Simulation summary

a collision-limit estimate on ωB97M-V//PBE0-D3(BJ) with Lindemann falloff run on gas-phase reaction cyclo[C(CH3)(SiI3)CHCHCHCH] → MeCp + SiI3 (remark: not checked against measurements) finished: log k upper limit (base 10, k in s⁻¹) at 300 °C and 100 Pa N2 = -3.7
a collision-limit estimate on CCSD(T)//PBE0-D3(BJ) with Lindemann falloff run on gas-phase reaction Si3H8 → SiH3SiH + SiH4 (remark: not checked against measurements) finished: log k upper limit (base 10, k in s⁻¹) at 300 °C and 100 Pa N2 = -2.8
a collision-limit estimate on CCSD(T)//PBE0-D3(BJ) with Lindemann falloff run on gas-phase reaction AlH2(CH3CH(CH3)O) → AlH2 + CH3CH(CH3)O (remark: not checked against measurements) finished: log k upper limit (base 10, k in s⁻¹) at 300 °C and 100 Pa N2 = -26.6
a collision-limit estimate on r2SCAN-D4//PBE0-D3(BJ) with Lindemann falloff run on gas-phase reaction CH3CHCHCCH → CH2CHCHCCH + H (remark: not checked against measurements) finished: log k upper limit (base 10, k in s⁻¹) at 300 °C and 100 Pa N2 = -12.5
a collision-limit estimate on ωB97M(2)//PBE0-D3(BJ) with Lindemann falloff run on gas-phase reaction Co(EtCp)2 → Co(cyclo[C(CH2)CHCHCHCH])(EtCp) + CH3 (remark: not checked against measurements; far from the other functionals; a ground state's spin is unsure) finished: log k upper limit (base 10, k in s⁻¹) at 300 °C and 100 Pa N2 = 1.6
a collision-limit estimate on ωB97M-V//PBE0-D3(BJ) with Lindemann falloff run on gas-phase reaction Al(MeCp) → Al + MeCp (remark: not checked against measurements) finished: log k upper limit (base 10, k in s⁻¹) at 300 °C and 100 Pa N2 = -18.2
a collision-limit estimate on ωB97M(2)//PBE0-D3(BJ) with Lindemann falloff run on gas-phase reaction Hdmap → CH3N(CH2)CH3 + CH3CHOH, Hdmap: 1-dimethylamino-2-propanol (remark: not checked against measurements) finished: log k upper limit (base 10, k in s⁻¹) at 300 °C and 100 Pa N2 = -9.8
a collision-limit estimate on CCSD(T)//PBE0-D3(BJ) with Lindemann falloff run on the gas-phase reaction CH2CHCCH → CHCHCCH + H (remark: not checked against measurements) finished: log k upper limit (base 10, k in s⁻¹) at 300 °C and 100 Pa N2 = -26.0